Simulation summary

Calculations on Sr3CrV2O9 (P-3m1, no. 164) with r2SCAN+U yield a saturation magnetic polarisation J_s of 0.14 T and a spin polarization at E_F of -100 %.

With r2SCAN, we obtain for FeZn8 (Immm, no. 71) a saturation magnetic polarisation J_s of 0.23 T and a spin polarization at E_F of -31 %.

Calculations on Ti6Nb2Mo (P-3m1) with r2SCAN yield a saturation magnetic polarisation J_s of 0.37 T and a spin polarization at E_F of 20 %.

With r2SCAN, we obtain for Na3GaCr2Se6 (C2/m, no. 12) a saturation magnetic polarisation J_s of 0.28 T.

With r2SCAN, we obtain for Sr8Ag2Ga (Cm) a saturation magnetic polarisation J_s of 0.001 T and a spin polarization at E_F of -34 %.

Calculations on InPuSn2Cl8 (P-1) with r2SCAN+rVV10 yield a saturation magnetic polarisation J_s of 0.16 T.

With r2SCAN, we obtain for CrRhPt2 (P4/mmm, no. 123) a saturation magnetic polarisation J_s of 0.48 T and a spin polarization at E_F of 39 %.

Calculations on Np(BH4)3 (Fm-3c, no. 226) with r2SCAN yield a saturation magnetic polarisation J_s of 0.26 T.

Calculations on Y2Co3Ge5 (Ibam, no. 72) with r2SCAN yield a saturation magnetic polarisation J_s of 0.065 T and a spin polarization at E_F of -9 %.

Calculations on Mn2Se3S (P-3m1, no. 164) with r2SCAN+rVV10 yield a saturation magnetic polarisation J_s of 0.58 T and a spin polarization at E_F of 83 %.

Calculations on MoFeNiPt (I-4m2, no. 119) with r2SCAN yield a saturation magnetic polarisation J_s of 0.54 T and a spin polarization at E_F of -5 %.

Calculations on NaTi2I6 (C2, no. 5) with r2SCAN+U+rVV10 yield a saturation magnetic polarisation J_s of 0.11 T.

Calculations on AgCuSnF6 (P-31c, no. 163) with r2SCAN yield a saturation magnetic polarisation J_s of 0.005 T and a spin polarization at E_F of -88 %.

Calculations on Ba7Ir12B12 (R-3m) with r2SCAN yield a saturation magnetic polarisation J_s of 0.019 T and a spin polarization at E_F of -3 %.

With r2SCAN+U, we obtain for PuVF6 (C2/m, no. 12) a saturation magnetic polarisation J_s of 0.58 T.

With r2SCAN, we obtain for Y3FeCo8 (R-3m) a saturation magnetic polarisation J_s of 0.86 T and a spin polarization at E_F of -59 %.